| Crystal | Space group | Method | Remark | E_mix (ref. RuNi6Zn and RuCo6Zn, both P4/mmm) [meV/atom] |
|---|---|---|---|---|
| Ru2Co11NiZn2 | I4/mmm | DFT-r2SCAN | doubtful: it includes the strain energy of another functional's geometry | 2.283 |